DFT results

At the DD-r2SCAN level, interstitial Rh in diamond cubic Si [Fd-3m] (net spin 1 μB at charge 0 and 0 μB at charge -1) (remark: such values missed their lab check) shows a vertical optical emission energy, conduction band to defect, charge 0 before capture of 0.54 eV, a vertical photoionisation energy for electron release from charge state -1 of 0.81 eV, an E_em^vert (h⁺ capture, initial q = -1) of 0.34 eV and a vertical optical ionization energy, hole to the valence band, initial charge state 0 of 0.61 eV.
At the DFT-r2SCAN level, the La vacancy (V_La) in A-type lanthanum oxide (net spin moment: 0 μB for charge -1, 1 μB for charge -2, metastable defect configuration for charge -2) (remark: one charge is never the lowest (negative U); such values missed their lab check) shows an E_rel (q = -2, from the q = -1 geometry) of 3.31 eV.
At the LAK on r2SCAN geometries level, an O atom (bonded to 2 Ga and 1 Zn; 2.91 Å from the defect) (the higher in coupling of 2 such) at an O vacancy holding one H (charge -1; as H on metal; the missing O was bonded to 1 Ga and 2 Zn; nearest metals Ga at 1.6 Å, Zn at 2.4 Å, Zn at 2.8 Å, Zn at 3.3 Å and Ga at 3.3 Å) in amorphous InGaZnO4 of low density (5.53 g/cm³) (remark: such values missed their lab check; a learned potential made the glass; metals trap two of the electrons, and in HSE06 such forms are almost never as stable as charge +1) shows a ¹⁷O quadrupolar coupling constant C_Q of 4.84 MHz.
According to optB86b-vdW on r2SCAN geometries, Ti replacing Hf (Ti_Hf) in hafnium nitride [Fm-3m] (remark: not checked against measurements) has an E_sol(Ti), μ_Ti = E_bulk(Ti), μ_Hf = E_bulk(Hf) of 0.02 eV.